Q: What does hybrid DFT (HSE06) give for Hf0.5Zr0.5O2 with the monoclinic P21/c structure and dual cation substitution by Si (3.12%) and Ce (3.12%) (fully relaxed Hf15Zr15SiCeO64 supercell, one special quasi-random structure) (remark: not checked against measurements)?
A: The shortest pseudocubic lattice parameter is 5.163 Å, the pseudocubic lattice parameter bpc, with apc ≤ bpc ≤ cpc is 5.165 Å and the longest pseudocubic lattice parameter is 5.349 Å.

Q: What does DFT (r2SCAN) give for orthorhombic (oIII, Pca2_1) HfO2 with 3.12% of its oxygen sites left vacant without charge compensation (sharing the in-plane lattice of the polar phase's (111) film at +2% biaxial strain, in the orientation where its own energy is lowest, Hf32O62 computational cell) (remark: not checked against measurements)?
A: The shortest pseudocubic lattice parameter is 5.072 Å, the pseudocubic lattice parameter bpc, with apc ≤ bpc ≤ cpc is 5.074 Å and the longest pseudocubic lattice parameter is 5.293 Å.

Q: What does DFT (LDA) give for tetragonal (P42/nmc) Hf0.5Zr0.5O2 with Ti on 12.5% of the cation sites (clamped to the polar phase's (111) plane at +2% biaxial strain, in its own lowest orientation, one quasi-random Hf14Zr14Ti4O64 cell) (remark: not checked against measurements; the tetragonal cell is distorted, and is tetragonal only on average)?
A: The shortest pseudocubic lattice parameter is 5.001 Å, the pseudocubic lattice parameter bpc, with apc ≤ bpc ≤ cpc is 5.022 Å and the longest pseudocubic lattice parameter is 5.189 Å.

Task: estimate the DFT-PBEsol result for polar orthorhombic HfO2 (space group 29) with cation-site In at 6.25% and compensating O vacancies on 1.56% of the O sublattice (lattice-matched to the polar phase's (111) plane under -2% biaxial strain, own minimum-energy orientation, cation disorder from a single Hf30In2O63 SQS) (remark: not checked against measurements).
Answer: shortest pseudocubic lattice parameter 5.002 Å, pseudocubic lattice parameter bpc, with apc ≤ bpc ≤ cpc 5.023 Å and longest pseudocubic lattice parameter 5.193 Å

Q: What does r²SCAN+rVV10 give for orthorhombic antipolar ZrO2 (space group No. 61, Pbca) containing germanium on 3.12% and cerium on 3.12% of its cation sites (fully relaxed Zr30GeCeO64 supercell, one special quasi-random structure) (remark: not checked against measurements)?
A: The shortest pseudocubic lattice parameter is 5.041 Å, the pseudocubic lattice parameter bpc, with apc ≤ bpc ≤ cpc is 5.088 Å and the longest pseudocubic lattice parameter is 5.255 Å.

Q: What does DFT (r2SCAN) give for Pbcn-phase HfO2 with Al and Nb substituting 6.25% and 6.25% of the cations, respectively (lattice-matched to the polar phase's (001) plane under -2% biaxial strain, own minimum-energy orientation, cation disorder from a single Hf28Al2Nb2O64 SQS) (remark: not checked against measurements)?
A: The shortest pseudocubic lattice parameter is 4.891 Å, the pseudocubic lattice parameter bpc, with apc ≤ bpc ≤ cpc is 5.152 Å and the longest pseudocubic lattice parameter is 5.694 Å.

Task: estimate the DFT-PBEsol result for polar orthorhombic (Pca21) ZrO2 with La on 6.25% of the cation sites and compensating vacancies on 1.56% of the O sites (clamped to the polar phase's (111) plane at -1% biaxial strain, in its own lowest orientation, one quasi-random Zr30La2O63 cell) (remark: not checked against measurements).
Answer: shortest pseudocubic lattice parameter 5.060 Å, pseudocubic lattice parameter bpc, with apc ≤ bpc ≤ cpc 5.110 Å and longest pseudocubic lattice parameter 5.258 Å

Q: What does DFT (r2SCAN) give for HfO2 in its antipolar Pbca polymorph with 12.5% of the cation sites occupied by Y, 3.12% O vacancies for compensation and a layered dopant arrangement filling adjacent cation planes in turn normal to the polar phase's c direction (fully relaxed Hf28Y4O62 supercell)?
A: The shortest pseudocubic lattice parameter is 5.056 Å, the pseudocubic lattice parameter bpc, with apc ≤ bpc ≤ cpc is 5.114 Å and the longest pseudocubic lattice parameter is 5.231 Å.

Q: What does DFT-PBEsol give for antipolar orthorhombic (Pbca) Hf0.5Zr0.5O2 with Sr on 3.12% of the cation sites and W on 3.12% of the cation sites (stress-free, one quasi-random Hf15Zr15SrWO64 cell) (remark: not checked against measurements)?
A: The shortest pseudocubic lattice parameter is 5.019 Å, the pseudocubic lattice parameter bpc, with apc ≤ bpc ≤ cpc is 5.073 Å and the longest pseudocubic lattice parameter is 5.239 Å.

Q: What does DFT (LDA) give for monoclinic (P21/c) ZrO2 with Ho on 18.8% of the cation sites and compensating vacancies on 4.69% of the O sites (stress-free, one quasi-random Zr26Ho6O61 cell) (remark: not checked against measurements)?
A: The shortest pseudocubic lattice parameter is 5.155 Å, the pseudocubic lattice parameter bpc, with apc ≤ bpc ≤ cpc is 5.187 Å and the longest pseudocubic lattice parameter is 5.282 Å.

Task: estimate the DFT (r2SCAN) result for orthorhombic antipolar Hf0.5Zr0.5O2 (space group No. 61, Pbca) containing scandium on 6.25% and tungsten on 3.12% of its cation sites (fully relaxed Zr15Hf14Sc2WO64 supercell, one special quasi-random structure) (remark: not checked against measurements).
Answer: shortest pseudocubic lattice parameter 5.016 Å, pseudocubic lattice parameter bpc, with apc ≤ bpc ≤ cpc 5.075 Å and longest pseudocubic lattice parameter 5.240 Å

Q: What does DFT-PBEsol give for HfO2 with the monoclinic P21/c structure and dual cation substitution by Ba (3.12%) and Mo (3.12%) (fully relaxed Hf30BaMoO64 supercell, one special quasi-random structure) (remark: not checked against measurements)?
A: The shortest pseudocubic lattice parameter is 5.119 Å, the pseudocubic lattice parameter bpc, with apc ≤ bpc ≤ cpc is 5.199 Å and the longest pseudocubic lattice parameter is 5.264 Å.